Calculated properties

According to DFT (PBEsol), Mo3SiC4 (P-43m) (remark: doubtful: it includes the strain energy of another functional's geometry) has an excess enthalpy over a mechanical mixture of F-43m SiC and F-43m MoC of 190.8 meV/atom.